At the DFT-PBEsol level, a 2D form of calcium diiodide (CaI2) in R-3m, No. 166 (1-layer) shows a computed energy gap of 3.8 eV. Measurements on bulk CaI2 (P-3m1) find a band gap of 6.0 eV.
According to DFT-HSE06, a neutral Cu-on-Sn antisite defect in PdCuSn in I4/mmm, No. 139 (30-atom supercell, referenced to the pure elements) (remark: doubtful: it includes the strain energy of another functional's geometry) has a formation energy E_f of 1.2 eV.